Computed values

| crystal | space group | system | functional | remark | calculated E$_{g}$ [eV] | measured |
|---|---|---|---|---|---|---|
| alpha-ThSi2-type LaSi2 | I41/amd | - | HSEsol | - | 0.00 | band gap = 0 eV (tetragonal, a metal, no gap) |
| NbCo$_{6}$Cu$_{5}$ | Cmmm | lattice parameters set to NbCo$_{6}$Al$_{5}$ values | PBEsol | - | 0.00 | - |
| Sr$_{3}$RuFe$_{2}$O$_{9}$ | P4/mmm | - | HSE06 | - | 0.00 | - |
| Si5S6 | C2/m | +1.6% uniaxial strain along [100] | HSE06 | - | 0.00 | - |
| Pd6SbTe2 | I4mm | - | r2SCAN+rVV10+SOC | - | 0.00 | - |
| Ni5Cu | P-6m2 | +1.5% biaxial strain in the (0001) plane, other dimensions held | HSE06 | - | 0.00 | - |
| C6H2F4O2 | P21/c | at 2 GPa | DD-RSH-CAM | - | 6.48 | - |
| Ta$_{4}$WSe$_{10}$ | R3m | - | r²SCAN | - | 0.00 | - |
| Cu3Au-type VPt$_{3}$ | - | pressure: 1.5 GPa | PBEsol | - | 0.00 | - |
| Sc$_{4}$Mn$_{4}$PbSi$_{3}$ | I4mm | spin-unpolarized | PBEsol | - | 0.00 | - |
| K2CaCl4 | I4/mmm | on the lattice of K2CaBr4 | PBEsol | - | 4.39 | - |
| Fe$_{6}$GaTl | P4/mmm | +1.5% (001) biaxial strain | LDA | - | 0.00 | - |
| InRuO$_{3}$ | Pnma | - | WC | - | 0.00 | - |
| InB$_{2}$P$_{2}$Sb | P3m1 | - | MS2 | doubtful: so small a gap may close between the k-points | 0.08 | - |
| ZrAgGe$_{2}$ | P4/nmm | - | HSE03 | - | 0.00 | - |
| ZnGaNO | Pca2$_{1}$ | [100] axis strained uniaxially by +1.5% | HSE06 | - | 2.62 | - |